{"compound": "Tl₂VCS", "space_group": "P6̄m2", "method": "PBE", "a-axis lattice constant [Å]": 3.532, "c-axis lattice parameter [Å]": 9.478, "mass per unit volume [g cm⁻³]": 8.168, "mean nearest-neighbour distance [Å]": 2.499}
{"compound": "4H-silicon carbide", "system": "external pressure of 5 GPa", "method": "PBEsol", "a-axis lattice constant [Å]": 3.054, "c-axis lattice parameter [Å]": 9.996, "mass per unit volume [g cm⁻³]": 3.298, "mean nearest-neighbour distance [Å]": 1.870, "shortest Si–neighbor distance in the first coordination shell [Å]": 1.869, "maximum first-shell Si–neighbour separation r_max [Å]": 1.879, "observed": "SiC (4H, P63mc) at ambient pressure: a = 3.08 Å (may contain about 1 at% Al, X-ray diffraction), density = 3.22 g/cm³ (298 K, from lattice parameters)"}